Simulation summary

Calculations on Yb3Al5O12 garnet with DFT-HSE06 yield a calculated minimum direct band gap of 5.05 eV.
Calculations on CdSnBr4 in C2/m with DFT-HSE06 yield a calculated minimum direct band gap of 3.42 eV.
Calculations on double perovskite Ba2NiWO6(100) surface (on: cation) with r²SCAN+U (remark: with the H2O split) yield an adsorption energy of H2O at a cation site of -1.77 eV and a cation-site adsorption energy of H2O relative to that of NH3 of -0.90 eV.
With r²SCAN+rVV10, we obtain for NiVTe2 in P-3m1 a heat of formation of -0.3 eV per atom.